reaction Cu(Me-amd)* → Cu* + Me-amd* on Al-terminated θ-CuAl2(001) precovered with 2.2 Me-amd per nm², 1.83 nm² cell, Me-amd: N,N'-dimethylacetamidinate by r²SCAN+rVV10//rev-vdW-DF2 (remark: the same calculation in rev-vdW-DF2 missed its lab check on clean surfaces' barriers; the layer has a lower arrangement that the search missed; the saddle has no imaginary mode on a rigid slab; the surface itself rearranges; the clean surface was searched harder than the layer; the clean surface's cell may differ in width) → transition-state energy relative to that on the clean surface, both referenced to the gas phase -0.24 eV
the reaction HCHO* → HCO* + H* on Ru(0001) precovered with 1.9 (MeCp) per nm², 1.59 nm² cell by optB88-vdW//rev-vdW-DF2 (remark: the same calculation in rev-vdW-DF2 missed its lab check on clean surfaces' barriers; the clean surface's cell may differ in width) → transition-state energy relative to that on the clean surface, both referenced to the gas phase -0.07 eV
elementary step TiF<sub>4</sub>(ads) + H(ads) → TiF<sub>3</sub>(ads) + HF(ads) on C54-TiSi<sub>2</sub>(111) (Si termination) precovered with 17.6 H nm⁻², supercell area of 1.36 nm² by r²SCAN+rVV10//rev-vdW-DF2 (remark: the same calculation in rev-vdW-DF2 missed its lab check on clean surfaces' barriers; the layer has a lower arrangement that the search missed; the barrier may be too high, as the path starts above the reactants' lowest state; the surface itself rearranges; the layer rearranges into a higher form than its reference, and a lower one may exist; the search may have missed a lower arrangement of the layer; may include a further rebuilding of the surface; a lower path, on which other bonds change too, may exist; the clean surface's value is doubtful; the barrier may be too low, as DFT didn't follow the whole path; it binds differently on the clean surface) → transition-state energy relative to that on the clean surface, both referenced to the gas phase 1.42 eV
the reaction NH3* → NH2* + H* on Mo(321) precovered with 1.8 acac per nm², 1.67 nm² cell, acac: acetylacetonate by RPBE//rev-vdW-DF2 (remark: the layer has a lower arrangement that the search missed; the clean surface's cell may differ in width) → transition-state energy relative to that on the clean surface, both referenced to the gas phase 0.18 eV
Rh(hfac)(CO)<sub>2</sub>* → Rh(hfac)(CO)* + CO* on Rh(111) + 11.4 Al/nm², 1.57 nm² cell, hfac: hexafluoroacetylacetonate by rev-vdW-DF2 (remark: this method missed its lab check on clean surfaces' barriers; the layer has a lower arrangement that the search missed; the surface itself rearranges; the search may have missed a lower arrangement of the layer; it binds differently on the clean surface) → transition-state energy relative to that on the clean surface, both referenced to the gas phase -1.81 eV
SiH<sub>3</sub>N(CH<sub>3</sub>)<sub>2</sub>* splitting into N(CH<sub>3</sub>)<sub>2</sub>* and SiH<sub>3</sub>* on the (112) facet of tetragonal WSi<sub>2</sub>, Si-terminated, with 12.9 O per nm² preadsorbed, supercell area of 1.24 nm² by RPBE//rev-vdW-DF2 (remark: the surface itself rearranges; may include a further rebuilding of the surface; it binds differently on the clean surface) → transition-state energy relative to that on the clean surface, both referenced to the gas phase 1.34 eV
SiH<sub>2</sub>I<sub>2</sub>* → SiH<sub>2</sub>I* + I* on the Si-terminated tetragonal MoSi<sub>2</sub>(112) surface with 4.0 PF<sub>3</sub>/nm² preadsorbed, supercell area of 1.24 nm² by rev-vdW-DF2 (remark: this method missed its lab check on clean surfaces' barriers; the layer has a lower arrangement that the search missed; the surface itself rearranges; counts from the reactant's rearranged layer; the top may be too high, as its layer is in a higher form than the reactant's; the search may have missed a lower arrangement of the layer; only an estimate, as no saddle converged; it binds differently on the clean surface) → transition-state energy relative to that on the clean surface, both referenced to the gas phase 0.28 eV
reaction SiHCl<sub>3</sub>* → SiHCl<sub>2</sub>* + Cl* on Ru/Si-terminated CsCl-type RuSi(110) with 6.2 CO per nm² preadsorbed, supercell area of 0.97 nm² by optB88-vdW//rev-vdW-DF2 (remark: the same calculation in rev-vdW-DF2 missed its lab check on clean surfaces' barriers; DFT didn't follow the whole path; the clean surface's value is doubtful) → transition-state energy relative to that on the clean surface, both referenced to the gas phase 0.53 eV
H<sub>2</sub>O* + F* → HF* + OH* on Ir(211) (12.8 F/nm² precoverage), supercell area of 1.09 nm² by rev-vdW-DF2 (remark: this method missed its lab check on clean surfaces' barriers; the layer rearranges into a higher form than its reference, and a lower one may exist; it binds differently on the clean surface; the clean surface's value is doubtful) → transition-state energy relative to that on the clean surface, both referenced to the gas phase 0.46 eV
the reaction Al(dmap)(CH3)2* → Al(CH3)2* + dmap* on Al/Ni-terminated NiAl(110) precovered with 2.4 dmap per nm², 1.64 nm² cell, dmap: 1-dimethylamino-2-propoxide by rev-vdW-DF2 (remark: this method missed its lab check on clean surfaces' barriers; the layer has a lower arrangement that the search missed; the layer rearranges into a higher form than its reference, and a lower one may exist; it binds differently on the clean surface) → transition-state energy relative to that on the clean surface, both referenced to the gas phase 1.42 eV
surface step Ni(CH<sub>2</sub>CHCH<sub>2</sub>)<sub>2</sub>* → Ni(CH<sub>2</sub>CHCH<sub>2</sub>)(CH<sub>2</sub>CHCH)* + H* on the Ni termination of δ-Ni<sub>2</sub>Si(100) (cell axes b < a < c) covered beforehand with 2.9 N(CH<sub>3</sub>)<sub>2</sub> per nm², supercell area of 1.05 nm² by rev-vdW-DF2 (remark: this method missed its lab check on clean surfaces' barriers; the layer rearranges into a higher form than its reference, and a lower one may exist; it binds differently on the clean surface) → transition-state energy relative to that on the clean surface, both referenced to the gas phase 1.59 eV
surface reaction Si<sub>2</sub>H<sub>6</sub>_ad → SiH<sub>3</sub>SiH<sub>2</sub>_ad + H_ad on Si-terminated Mo<sub>3</sub>Si(110) in the presence of 17.0 coadsorbed O per nm², supercell area of 1.35 nm² by optB88-vdW//rev-vdW-DF2 (remark: the same calculation in rev-vdW-DF2 missed its lab check on clean surfaces' barriers; the layer has a lower arrangement that the search missed; the barrier may be too high, as the path starts above the reactants' lowest state; the surface itself rearranges; counts from the reactant's rearranged layer; the top may be too high, as its layer is in a higher form than the reactant's; the search may have missed a lower arrangement of the layer; may include a further rebuilding of the surface; it binds differently on the clean surface) → transition-state energy relative to that on the clean surface, both referenced to the gas phase 4.93 eV
SiH<sub>3</sub>N(CH<sub>3</sub>)<sub>2</sub>* dissociation to SiH<sub>2</sub>N(CH<sub>3</sub>)<sub>2</sub>* + H* on the Ni/Si termination of NiSi(111), EtCp-precovered at 1.9 nm⁻², supercell area of 1.54 nm² by rev-vdW-DF2 (remark: this method missed its lab check on clean surfaces' barriers; the saddle has no imaginary mode on a rigid slab; the saddle is mainly another motion than the bond's breaking; the clean surface's cell may differ in width; the clean surface's value is doubtful) → transition-state energy relative to that on the clean surface, both referenced to the gas phase 0.50 eV
SiH<sub>2</sub>I<sub>2</sub>* → SiHI<sub>2</sub>* + H* on Co/Si-terminated CoSi(100) with 3.4 preadsorbed CH<sub>2</sub>CHCH<sub>2</sub> per nm², supercell area of 1.17 nm² by r²SCAN+rVV10//rev-vdW-DF2 (remark: the same calculation in rev-vdW-DF2 missed its lab check on clean surfaces' barriers; the layer rearranges into a higher form than its reference, and a lower one may exist; the slab's lower magnetic state isn't used; the clean surface's value is doubtful) → transition-state energy relative to that on the clean surface, both referenced to the gas phase 0.27 eV